When Sc4Mg3Co2 (P2/m, #10) is calculated with r²SCAN, the Bader partial charge averaged over Sc sites is 1.20 e, the Bader partial charge averaged over Mg sites is 0.12 e and the Bader partial charge averaged over Co sites is -2.56 e.